First-principles data

Compound & Space group & Method & Percent expansion of the a axis for 1% volume expansion & % change in c per 1% change in cell volume \\
\hline
CaAgP & P-62m & DFT-r2SCAN & 0.35 & 0.30 \\